Q: What does GGA-PBEsol give for wurtzite BeS (at 4.5 GPa) (remark: without LO-TO splitting)?
A: The highest-frequency Γ mode without LO–TO splitting is 640 cm⁻¹.